Task: estimate the r²SCAN+rVV10 result for the (11-20) surface of Hg5TeS4 [P3m1].
Answer: IP 5.15 eV

Task: estimate the r²SCAN+U result for a (1 0 0)-oriented FFeO surface [P42/m, no. 84].
Answer: IP 7.73 eV

Q: What does r2SCAN give for the (11-20) facet of CdAlBiTe (cadmium aluminum bismuth telluride) [R3m, no. 160]?
A: The IP is 4.95 eV.

Q: What does r2SCAN give for the (010) surface of SbP2O7 [P21/c]?
A: The IP is 8.62 eV.

Q: What does r2SCAN give for a (0 0 1)-oriented Li2O7Si3 surface [Pbcm, no. 57]?
A: The IP is 6.72 eV.

Q: What does r²SCAN+rVV10 give for the (1 0 0) facet of Dy2CdTe4 (dysprosium cadmium telluride) [Fd-3m, no. 227] (remark: 4f levels left out)?
A: The IP is 5.58 eV.

Q: What does r²SCAN+rVV10 give for the (100) surface of Li2SiOS2 [Cmc21]?
A: The IP is 6.10 eV.

Task: estimate the r2SCAN result for a (1 3 0)-oriented GeMg2O4 surface [Cmc21, no. 36].
Answer: IP 5.89 eV

Task: estimate the r2SCAN result for the (3 1 -1) facet of Ca2Mn3O8 (calcium manganese oxide) [C2/m, no. 12].
Answer: IP 5.76 eV

Task: estimate the r2SCAN result for the (1 0 0) facet of MgP4 (magnesium phosphide) [P21/c, no. 14].
Answer: IP 4.20 eV

Q: What does r2SCAN give for the (0 0 1) facet of TlLaF4 (thallium lanthanum fluoride) [P4/mmm, no. 123]?
A: The IP is 6.42 eV.

Q: What does r2SCAN give for the (010) surface of CdTiO3 [Pna21]?
A: The IP is 6.71 eV.